Computed values

Formula	Symmetry	Case	Functional	Remark	Result
BN	F-43m	Mn on B's site, charge +1, spin 1/2, about D2d symmetry, nucleus: B with 4 N at 1.54 to 1.57 Å, 2.62 Å from the atom with the most spin, mean of 8 alike	hybrid DFT (HSE06)	in a test radical the isotropic part was over 25% off the all-electron value	isotropic ¹¹B hyperfine coupling a 3.52 MHz; axial ¹¹B hyperfine coupling b (A∥ = a + 2b) 1.54 MHz
wurtzite AlN	P63mc	B on Al's site next to interstitial H, charge 0, spin 1/2, about Cs symmetry, nucleus: B with 3 N at 1.60 Å and 2 Al at 2.45 to 2.46 Å, part of the defect and with the most spin	hybrid DFT (HSE06)	this charge is never the stable one; in a test radical the isotropic part was over 25% off the all-electron value	isotropic ¹¹B hyperfine coupling a 122 MHz; axial ¹¹B hyperfine coupling b (A∥ = a + 2b) 35.9 MHz
4H-SiC	-	B<sub>Si</sub>-Cl<sub>C</sub> pair, 4H polytype, charge -1, spin 1/2, on the hexagonal site of C and the quasi-cubic site of Si, about C1 symmetry, nucleus: B with 3 C at 1.65 Å, part of the defect, 3.91 Å from the atom with the most spin	DD-PBE0 on HSE06 geometries	-	isotropic ¹¹B hyperfine coupling a 1.49 MHz; axial ¹¹B hyperfine coupling b (A∥ = a + 2b) 0.36 MHz; quadrupole coupling eQVzz/h of ¹¹B 3.85 MHz; net spin on the atom (in its Voronoi cell) 0.003 electrons
wurtzite GaN	-	B<sub>Ga</sub>-Ga<sub>i</sub> pair, charge 0, spin 1/2, about Cs symmetry, nucleus: B with 1 N at 1.32 Å and 2 Ga at 2.00 to 2.02 Å, part of the defect, 1.32 Å from the atom with the most spin	DD-PBE0 on HSE06 geometries	-	isotropic ¹¹B hyperfine coupling a -22.7 MHz; axial ¹¹B hyperfine coupling b (A∥ = a + 2b) 16.8 MHz; quadrupole coupling eQVzz/h of ¹¹B 4.59 MHz; net spin on the atom (in its Voronoi cell) 0.210 electrons